DFT results

r2SCAN molecular dynamics gives the recoil ejection of Hf from the surface of amorphous HfO2 with 6.7 OH per nm², then modified (OH replaced by Cl: 3.3 per nm²) (kick along the outward normal to the Hf atom, which has 5 Hf-O and 2 Hf-Cl bonds to the surface and lies 3.39 Å below the highest atom, 1.19 nm² cell at 0 K, one trajectory after a recoil of 15.57 eV, the departing fragment being the kicked atoms with any ligands that hung on them, less any that have broken away) (remark: may be off, as the trajectory didn't conserve energy well; a learned potential made the glass) a backward pull on the departing fragment at 13.3 fs of 7.71 eV/Å, a backward pull on the departing fragment at 28.3 fs of 7.89 eV/Å, a backward pull on the departing fragment at 44.8 fs of 5.47 eV/Å, a backward pull on the departing fragment at 67.3 fs of 2.59 eV/Å, a backward pull on the departing fragment at 95.8 fs of 2.60 eV/Å and a backward pull on the departing fragment at 128.5 fs of 0.74 eV/Å.

HISS predicts that a Si vacancy with added 2 H near the interface of HfO2 on Si(001) (3.1 Å into the Si from interface 1, the upper (001) face of Si against HfO2) (remark: one site in one model; not checked against measurements) has a total detachment energy of 2 H to free atoms at unchanged charge state -1 of 6.21 eV, a total detachment energy of 2 H to free atoms at unchanged charge state -2 of 5.82 eV and a binding energy of 2 H atoms with respect to free atoms, positive for bound, Fermi level at the Si conduction-band edge of 6.15 eV.

DFT-r2SCAN predicts that an O atom (bonded to 1 Ga and 3 Zn; 3.18 Å from the defect) at an O vacancy holding one H (charge +1; as H on metal; the missing O was bonded to 3 Ga; nearest metals Ga at 1.9 Å, Ga at 2.4 Å, Ga at 2.8 Å, Zn at 2.9 Å and Zn at 3.4 Å) in amorphous Ga-Zn oxide (Ga:Zn = 1:1) (remark: not checked against measurements; a learned potential made the glass; without the cell's charged background, about 0.2 eV higher per unit of positive charge; with the core hole its sign may differ) has an O 1s binding energy shift in the initial-state approximation, relative to the O mean in the pristine film of 0.16 eV and a defect-induced initial-state shift in the O 1s binding energy of the same atom of -0.30 eV.

DFT-r2SCAN gives an O atom (bonded to 1 Ga and 2 Zn; 3.10 Å from the defect) at an O vacancy with one H 3.4 Å away (charge -1; as H on metal; the missing O was bonded to 1 Ga and 3 Zn; the metals nearest to the vacant site are Zn at 1.5 Å, Ga at 1.6 Å, Zn at 2.8 Å, Zn at 3.3 Å and Zn at 3.4 Å) in amorphous indium gallium zinc oxide with an atomic ratio of In:Ga:Zn = 1:1:2 (remark: such values missed their lab check; a learned potential made the glass; metals trap two of the electrons, and in HSE06 such forms are almost never as stable as charge +1) an oxygen-17 quadrupolar coupling C_Q of 5.18 MHz and an EFG asymmetry parameter η of 0.14.

rev-vdW-DF2 predicts that an ordered monolayer of the carboxylic acid C12H25NO2 (R-COOH → RCOO* + ½ H2, R = 11-aminoundecyl) on Ni(111) (clean surface) (packing density 3.85 molecules/nm², 1 per supercell) (remark: this kind of calculation missed its lab check; such tilts were far too large) has an angle between the chain axis and the surface normal of 47 degrees.

DFT (LDA) predicts that polar orthorhombic Hf0.5Zr0.5O2 (space group 29) with cation-site Mg at 6.25% and compensating O vacancies on 3.12% of the O sublattice (ε = -2% (biaxial), (111) film, Hf15Zr15Mg2O62 SQS supercell, uniform P reversal along the tetragonal-mediated path) (remark: the same calculation in r2SCAN+rVV10 missed its lab check; the tetragonal structure is distorted; real films switch at far lower fields) has a homogeneous-switching coercive field from the path's steepest slope, forward of 8.5 MV/cm and an Ec (intrinsic, max. path slope, backward) of 7.0 MV/cm.

PBEsol on r2SCAN+rVV10 geometries predicts that an isolated MgO(100) slab of 7 cation planes built from the B1 (Fm-3m) phase (p(3×3), clean surfaces, 1 Zn on Mg sites per 79 Å², dopants in the top cation layer) (remark: not checked against measurements) has a solution energy (taking up wurtzite ZnO and giving off rock-salt MgO) of 0.018 eV per Zn and a dopant-induced shift in the vacuum-level step ΔE_vac (dopant side minus far side) of 0.08 eV.

RPBE gives an ordered alloy with Ir substituting for 1 of 8 Ti atoms in TiN (titanium nitride) (space group Fm-3m) (neutral Ti7IrN8 cell of symmetry Fm-3m, in tension along [100], other stresses relaxed) a true stress in tension at 10% strain of 10.2 GPa, a true stress in tension at 12.5% strain of 13.6 GPa, a true stress in tension at 15% strain of 16.5 GPa, a true stress in tension at 17.5% strain of 18.5 GPa, a true stress in tension at 20% strain of 19.6 GPa and a true stress in tension at 22.5% strain of 19.8 GPa.

DFT-r2SCAN gives a free-standing [0001] NW (diameter 1.01 nm) of hexagonal NbSi2 (niobium disilicide) (space group P6222) (periodic Nb12Si24 cell of 36 atoms, current parallel to the wire at 300 K, weighted by atomic-sphere projections) (remark: partly reconstructed from the ideal cut; magnetic here, unlike the bulk, perhaps spuriously; functionals differ widely on its moments; its moments gain little, and may vanish with more k-points) a ballistic conductance projected onto the under-coordinated atoms, normalised to the total of 86.0 %.

BEEF-vdW on rescaled rev-vdW-DF2 geometries predicts that outward diffusion of H at the W(100) surface (1.2 H atoms/nm², from its most stable site up to 2.15 Å deep to that on the surface) (remark: the same calculation in rev-vdW-DF2 missed its lab check) has a zero-point-exclusive overall barrier height of 0.00 eV.

rev-vdW-DF2 predicts that the reaction SiH2Cl2* → SiHCl2* + H* on Si-terminated CoSi2(111) precovered with 2.7 Me-amd per nm² (1.49 nm² cell, Me-amd: N,N'-dimethylacetamidinate) (remark: this method missed its lab check on clean surfaces' barriers; the layer has a lower arrangement that the search missed; any barrier to entering the layer is left out) has a TS energy vs. gas-phase reactant of -0.62 eV.

harmonic transition-state theory on r2SCAN+rVV10//rev-vdW-DF2 predicts that the reaction CO* → C* + O* on Si-terminated TaSi2(10-12) precovered with 5.9 O per nm² (surface cell area 1.53 nm²) (remark: the same calculation in rev-vdW-DF2 missed its lab check on clean surfaces' barriers; the surface itself rearranges; the barrier may be too high, as the path starts above the reactants' lowest state) has a log10 of the forward rate coefficient in s⁻¹ at 200 °C of -2.3, a log10 of the forward rate coefficient in s⁻¹ at 300 °C of 0.1, a log10 of the forward rate coefficient in s⁻¹ at 400 °C of 1.8 and a common logarithm of the rate constant of the back reaction in s⁻¹ per site, at 300 °C and unit coverages of -15.0.